Hf2NbAl [Cmcm] by PET-OMAD-S (machine-learned potential) -> softest optical mode frequency at q = 0 (negative if unstable) 78.00 cm-1
Zr₂CSi [Pmn2₁] by PET-OMat-S (machine-learned potential) (remark: doubtful: it relaxed to a cell whose proportions differ from the given one's by over 8%) -> softest optical mode frequency at q = 0 (negative if unstable) 100.2 cm-1
AlAuHf [P6₃/mmc] by PBEsol -> softest optical mode frequency at q = 0 (negative if unstable) -63.96 cm-1
BiYBa [I4/mmm] by PET-OMAD-S (machine-learned potential) -> softest optical mode frequency at q = 0 (negative if unstable) 46.16 cm-1
TiTaNbRh [P4mm] by PET-OMat-S (machine-learned potential) -> softest optical mode frequency at q = 0 (negative if unstable) 123.8 cm-1
Ti₈C₂N [C2/m] by MACE-MPA-0 (machine-learned potential) -> softest optical mode frequency at q = 0 (negative if unstable) 97.38 cm-1
WIr2In [P4/mmm] by PBEsol -> softest optical mode frequency at q = 0 (negative if unstable) 99.11 cm-1
ScZrGe4 [Amm2] by PET-MAD-S 1.6 (machine-learned potential) -> softest optical mode frequency at q = 0 (negative if unstable) 95.70 cm-1
Ru₂NaKO₆ [C2/c] by r2SCAN (remark: not the ground state) -> softest optical mode frequency at q = 0 (negative if unstable) 53.25 cm-1
Na₃Fr₂I₅ [C2/m] by PBEsol -> softest optical mode frequency at q = 0 (negative if unstable) 28.35 cm-1
AlGa₂Mn₃ [Cmmm] by PET-OMat-S (machine-learned potential) -> softest optical mode frequency at q = 0 (negative if unstable) 147.8 cm-1
Cd₅S₂Se₂Te [Cm] by PBEsol -> softest optical mode frequency at q = 0 (negative if unstable) 31.11 cm-1
Mo₂ZrB₄ [Immm] by SevenNet-0 (machine-learned potential) -> softest optical mode frequency at q = 0 (negative if unstable) 105.8 cm-1
HgCd₂S₂Se [Imm2] by PET-MAD-S 1.6 (machine-learned potential) -> softest optical mode frequency at q = 0 (negative if unstable) 24.23 cm-1
Ga₂In₃Mg₄ [C2/m] by PBEsol -> softest optical mode frequency at q = 0 (negative if unstable) 52.24 cm-1
La2RhPdGe4 [Amm2] by PBEsol -> softest optical mode frequency at q = 0 (negative if unstable) 58.30 cm-1